CaSn2Te3 (P-3m1); BLYP; E_form: -0.80 eV atom⁻¹
Cu3KP2Rb2 (R-3m, No. 166); HSE06; calculated direct gap Eg,dir: 2.087 eV; mh* (harmonic average over directions): 1.030 m0
AlB2-type yttrium diboride (P6/mmm, No. 191); MS0 (remark: doubtful: it includes the strain energy of another functional's geometry); E_form: -0.57 eV atom⁻¹
RbSTl (P3m1, No. 156); r2SCAN; lowest zone-centre optic mode frequency (negative when imaginary): 62.89 1/cm; average κL at 300 K: 1.146 W/m·K; phonon thermal conductivity κph in the plane normal to c at 300 K: 1.246 W/m·K; κL along the c axis at 300 K: 0.947 W/m·K; average lattice thermal conductivity of the isotopically pure crystal at 300 K: 1.148 W/m·K
BaO6Pt2Zn (Amm2, No. 38); LDA; effective mass of electrons: 1.13 m0
AuCl2IRb4 (P2/m, No. 10); PBEsol; calculated bandgap: 3.24 eV
AuSbSn (P3m1, No. 156); r²SCAN+SOC; E_form: -0.06 eV atom⁻¹
tetragonal lead titanate, +2% uniaxial strain along [100]; GW (G0W0@PBEsol); calculated direct gap Eg,dir: 3.780 eV
CdPbSSe (P3m1, No. 156); r²SCAN+rVV10; effective mass of electrons: 0.75 m0
CdCl3Fr (P6_3/mmc, No. 194); PBEsol; effective mass of electrons: 0.36 m0
As4BeHgPb2 (I-42m, No. 121); HSE06; DOS near EF (about ±0.2 eV): 0.062 states/eV per atom
F6GaInKNa (F-43m, No. 216); MS1; E_form: -2.54 eV atom⁻¹
AsO6SbSr (P312, No. 149), on the lattice of BaSbAsO6; HSE06; calculated bandgap: 4.71 eV
Sr2PdPtPb6 (Amm2); r²SCAN+SOC (remark: doubtful: it includes the strain energy of another functional's geometry); E_form: -0.46 eV atom⁻¹
PdPt2Se3Te3 (R3, No. 146); LDA; DOS near EF (about ±0.2 eV): 0.406 states/eV per atom
MoN2Ti2V (Imm2, No. 44); r²SCAN+D3(BJ)+SOC; E_form: -1.08 eV atom⁻¹